Compound	Symmetry	Functional	Maximum ρλ over the transport axes [×10⁻¹⁶ Ω m²]
monoclinic La2ScSb3	C2/m	r²SCAN+rVV10	102